Formula  Space group  Case  Method  Remark  Formation energy [eV]
Ca2Pt3Zn  R-3m  neutral Pt vacancy, 24-atom cell, from the pure elements  HSE06  doubtful: it includes the strain energy of another functional's geometry  2.69